[HSE06] rhombohedral Al3Ga4PAs6 (space group R3m, rhombohedral): volume = 22.5 Å³ per atom
[PBEsol] tetragonal TiHfSr2Se6 (space group P4mm, tetragonal): volume = 26.2 Å³ per atom
[PBEsol] tetragonal LaCuOTe (space group P4/nmm, tetragonal): volume = 19.6 Å³ per atom
[HSE06] trigonal Hg2Cd2STe3 (space group P3m1, trigonal), -0.5% equibiaxial strain in (0001): volume = 32.7 Å³ per atom